| crystal | case | method | remark | quadrupole coupling C_Q of ¹⁷O [MHz] | field-gradient asymmetry η |
|---|---|---|---|---|---|
| non-crystalline InGaZnO$_{4}$ | O atom (bonded to 1 In and 3 Zn; 3.52 Å from the defect) at interstitial H (charge +1; as a hydroxyl; nearest metals Zn at 2.2 Å, Ga at 2.3 Å, In at 2.4 Å, In at 2.6 Å and Zn at 2.7 Å) | r2SCAN | such values missed their lab check; a learned potential made the glass | 1.85 | 0.29 |